DFT results

r2SCAN run on 211 MAX phase Zr2AlC, neutral antisite zirconium on the aluminum sublattice, 32-atom simulation cell, with respect to the elemental phases finished: E_f = 1.0 eV